crystal; method; remark; E_segr vs the solute in its ground-state site in bulk Mo (<0 = bound) [eV]
Ti diffusion along the Σ13 symmetric tilt grain boundary of bcc Mo with boundary plane (431) and tilt axis [-111]; RPBE; the same calculation in r2SCAN missed its lab check; -0.05